DFT results

Crystal & Space group & System & Theory & Mean transverse strain [%] \\
\hline
LiFeN & P6₃mc & +1.5% uniaxial deformation along [0001] & DFT-PBEsol & -0.113 \\
NiFe & R3̄m & +1% uniaxial deformation along [0001] & DFT-PBEsol & -0.203 \\